KAg2PSe4 (space group I-42m), on the lattice of KAg2PS4 / r²SCAN / average nearest-neighbor distance ⟨dNN⟩ 2.383 Å / average distance from the Se site to the atoms in its nearest-neighbour shell 2.172 Å
Y3Ag4InTe8 (space group C2/m) / MACE-MPA-0 (machine-learned potential) (remark: doubtful) / mean atomic volume 38.2 Å^3/atom
Sc₅Nb₂O₁₂ (space group C2/m), -1% (100) biaxial strain / r2SCAN+D3(BJ) / electronic DOS in a window of about ±0.4 eV centered on the Fermi energy 0.057 states/eV per atom / energy relative to the unstrained structure 2.086 meV atom⁻¹ / average in-plane normal stress (+ tensile, − compressive) -2.991 GPa
ordered ZrTaSi₀.₅Ge₀.₅ (space group Cmcm) / HSE / mean atomic volume 18.3 Å^3/atom
LaLu₅WO₁₂ (space group P1) / GGA-PBEsol (remark: without LO-TO splitting) / highest Γ-point phonon frequency 782 cm-1
Ta2SiB (space group P63/mmc) / HISS+SOC / mean atomic volume 14.0 Å^3/atom
Tl₂NbIO₆ (space group R3m) / mBJ / hole effective mass (harmonic mean over directions) 1.006 m_e
VGe₂ (space group I4/mmm), [001], [110] shear strain component = +5.4% / HSE / electronic DOS in a window of about ±0.2 eV centered on the Fermi energy 0.329 states/eV per atom / Fermi-surface average of vF 6.283 10⁵ m/s / energy relative to the unstrained structure 20.87 meV atom⁻¹ / shearing stress (τ) 8.748 GPa
Ta₂Pb (space group I4/mmm), -2.4% (110) biaxial strain / r²SCAN / computed energy band gap 0.00 eV
MgTaZn (space group P4/nmm) / r²SCAN / mean atomic volume 17.4 Å^3/atom
ordered In₀.₂Ga₀.₈Sb (space group R3m), pressurized to 6 GPa / r²SCAN (remark: without LO-TO splitting) / highest Γ-point phonon frequency 247 cm-1
AgAlSnTe4 (space group I-4) / GGA-PBEsol / formation energy from the elements -0.21 eV atom⁻¹
Ta₄GaGe (space group I422) / optB88-vdW / electronic DOS in a window of about ±0.4 eV centered on the Fermi energy 0.589 states/eV per atom
CuAl2-type RhZr₂ / PBEsol+DMFT / maximum PM-phase persistent d-shell moment 0.000 μ_B / maximum instantaneous local moment of a d shell 1.227 μ_B / effective mass enhancement 1.015
HgP₂ (space group C2/m) / HISS / electronic DOS in a window of about ±0.2 eV centered on the Fermi energy 0.262 states/eV per atom / Fermi-surface average of vF 11.10 10⁵ m/s
Ti₄GaSiC₂ (space group P6̄m2) / GGA-PBEsol / mean atomic volume 13.0 Å^3/atom